DFT (r2SCAN) gives a (110) slab of galena (PbS) (Fm-3m) (t_film = 10.4 Å) (remark: doubtful: it includes the strain energy of another functional's geometry) a surface energy per unit area of 0.55 J m-2.
EAM (force field) predicts that the omega-phase Ti (11-20) surface (t_film = 6.9 Å) has a surface energy per unit area of 1.17 J m-2. In the lab, Ti (phase not stated) shows a mean surface energy of 1.69 J/m² (at the melting point).
r2SCAN+D3(BJ) gives the Mg3HgS2Se2 (11-20) surface (P3m1) (t_film = 4.1 Å) (remark: doubtful: it includes the strain energy of another functional's geometry) a surface energy per unit area of 0.38 J m-2.
LDA (VWN) predicts that the AlSc2 (11-20) surface (P63/mmc) (t_film = 4.9 Å) (remark: doubtful: it includes the strain energy of another functional's geometry) has a surface energy per unit area of 1.38 J m-2.
DFT (PBEsol) predicts that the (10-10) surface of wurtzite ZnSe (P63mc) (3.4 Å film) has a surface energy per unit area of 0.31 J m-2. In the lab, ZnSe (F-43m) shows a surface energy of 0.6 J/m² ((110) face, fracture energy, fracture experiments).
SCAN gives the NaCl-type KI (001) surface (t_film = 17.5 Å) (remark: doubtful: it includes the strain energy of another functional's geometry) a surface energy per unit area of 0.11 J m-2. Experimentally, it has a surface energy of 0.139 J/m² ((001) face, extrapolated to 0 K, cleavage or contact angle).
PET-MAD-S 1.6 (machine-learned potential) gives the Ti2ZrN3 (110) surface (I4/mmm) (t_film = 8.7 Å) a surface energy per unit area of 1.28 J m-2.
Stillinger-Weber (force field) gives the (110) surface of zinc-blende ZnS (F-43m) (13.3 Å film) a surface energy per unit area of 1.19 J m-2.
DFT (r2SCAN) gives the L10 CuNi (110) surface (t_film = 14.2 Å) (remark: doubtful: it includes the strain energy of another functional's geometry) a surface energy per unit area of 2.15 J m-2.
DFT (r2SCAN) predicts that the (11-20) surface of TlAlSSe (R3m) (7.3 Å film) (remark: doubtful: it includes the strain energy of another functional's geometry) has a surface energy per unit area of 0.01 J m-2.
DFT (PBE) gives the AlGa3P3As (11-20) surface (R3m) (t_film = 7.8 Å) (remark: doubtful: it includes the strain energy of another functional's geometry) a surface energy per unit area of 0.73 J m-2.
SevenNet-0 (machine-learned potential) gives the alpha-Co2Si (010) surface (t_film = 5.6 Å) a surface energy per unit area of 2.03 J m-2.
PBE+D3(BJ) gives the ZnMgSe2 (11-20) surface (P3m1) (t_film = 8.3 Å) (remark: doubtful: it includes the strain energy of another functional's geometry) a surface energy per unit area of 0.58 J m-2.
DFT (r2SCAN) predicts that the MoWSi4 (100) surface (C2/m) (t_film = 15.8 Å) (remark: doubtful: it includes the strain energy of another functional's geometry) has a surface energy per unit area of 2.51 J m-2.
DFT (PBEsol) predicts that the GaRhLi2 (110) surface (F-43m) (t_film = 4.2 Å) has a surface energy per unit area of 0.99 J m-2.
SevenNet-l3i5 (machine-learned potential) predicts that the MnV2 (0001) surface (P-3m1) (t_film = 7.8 Å) has a surface energy per unit area of 3.05 J m-2.
DFT (PBE) predicts that the (010) surface of Nb2AsP (Pc) (9.6 Å film) (remark: doubtful: it includes the strain energy of another functional's geometry) has a surface energy per unit area of 1.82 J m-2.
DFT (PBEsol) predicts that the Al (10-11) surface (R-3m) (t_film = 17.5 Å) has a surface energy per unit area of 0.75 J m-2. In experiments on Al (fcc, Fm-3m), the mean surface energy is 1.169 J/m² (polycrystal, ultrasonic measurement).
DFT (PBE) gives the AgLi (10-10) surface (R-3m) (t_film = 6.8 Å) a surface energy per unit area of 0.61 J m-2.
MACE-MPA-0 (machine-learned potential) predicts that the CaCN2 (11-20) surface (R-3m) (t_film = 3.7 Å) has a surface energy per unit area of 0.63 J m-2.
DFT-LDA predicts that the Cu3Au-type Pt3V (111) surface (t_film = 9.0 Å) (remark: doubtful: it includes the strain energy of another functional's geometry) has a surface energy per unit area of 2.20 J m-2.
DFT (PBE) predicts that the CuIr (110) surface (P4/mmm) (t_film = 7.5 Å) (remark: doubtful: it includes the strain energy of another functional's geometry) has a surface energy per unit area of 2.08 J m-2.
DFT (PBEsol) gives the Pb2Rh (101) surface (I4/mcm) (t_film = 6.7 Å) (remark: doubtful: it includes the strain energy of another functional's geometry) a surface energy per unit area of 0.75 J m-2.
PW91 predicts that the PdPtSi (100) surface (I-4m2) (t_film = 10.2 Å) (remark: doubtful: it includes the strain energy of another functional's geometry) has a surface energy per unit area of 1.27 J m-2.
DFT (PBEsol) gives the CdSrF4 (11-20) surface (R-3m) (t_film = 5.9 Å) a surface energy per unit area of 0.55 J m-2.
DFT-LDA predicts that the Ta3CN2 (010) surface (Amm2) (t_film = 4.6 Å) (remark: doubtful: it includes the strain energy of another functional's geometry) has a surface energy per unit area of 3.88 J m-2.
r2SCAN+rVV10 gives the Al2CO (11-20) surface (P-6m2) (t_film = 8.6 Å) (remark: doubtful: it includes the strain energy of another functional's geometry) a surface energy per unit area of 1.58 J m-2.
DFT (r2SCAN) predicts that the rutile VO2 (100) surface (t_film = 11.4 Å) (remark: doubtful: it includes the strain energy of another functional's geometry) has a surface energy per unit area of 0.72 J m-2.
PBE+D3(BJ) gives the MgSiO3 (100) surface (C2/m) (t_film = 20.7 Å) (remark: doubtful: it includes the strain energy of another functional's geometry) a surface energy per unit area of 1.27 J m-2.
DFT (PBEsol) predicts that the Al5GaN6 (10-10) surface (P31m) (t_film = 14.1 Å) has a surface energy per unit area of 2.45 J m-2.
DFT (PBE) gives the MoTiNH (11-20) surface (R3m) (t_film = 5.9 Å) a surface energy per unit area of 2.27 J m-2.
DFT (PBE) gives the GaAl3P4 (010) surface (Cm) (t_film = 7.7 Å) (remark: doubtful: it includes the strain energy of another functional's geometry) a surface energy per unit area of 0.76 J m-2.